Crystal & Space group & Theory & States at the Fermi level [per eV per atom] \\
\hline
CrRh3 & Pmmn & r²SCAN & 1.10 \\
zinc tin diarsenide & R3m & r2SCAN+rVV10 & 0.017 \\
C36 ZrFe2 & P63/mmc & r²SCAN & 0.61 \\
Zn$_{2}$Au$_{10}$La & Fmmm & r²SCAN & 0.28 \\
In$_{2}$Y$_{5}$Te$_{2}$ & Cmce & r2SCAN+rVV10 & 0.41 \\
ScVB4 & P6/mmm & r²SCAN & 0.21 \\
TiHf$_{2}$N & Immm & r²SCAN & 0.45 \\
In$_{4}$Sr$_{5}$ & C2/m & r²SCAN & 0.72 \\
pyrochlore Hg$_{2}$Cu$_{2}$SF$_{6}$ & - & r²SCAN & 0.29 \\
IrRhYGe$_{2}$ & P4/nmm & r²SCAN & 0.52 \\
Al$_{3}$Au$_{4}$Y$_{2}$ & Cmce & r²SCAN & 0.34 \\
TiSbTe$_{4}$ & C2/m & r2SCAN+rVV10 & 0.52 \\
Zn$_{2}$Ni$_{3}$ & Fdd2 & r²SCAN & 0.62 \\
Zn$_{5}$Ag$_{4}$Zr & P4/mmm & r²SCAN & 0.34 \\
Ga$_{2}$ScCa & Amm2 & r²SCAN & 0.43 \\
AgFeHf$_{2}$ & P4/mmm & r²SCAN & 0.70 \\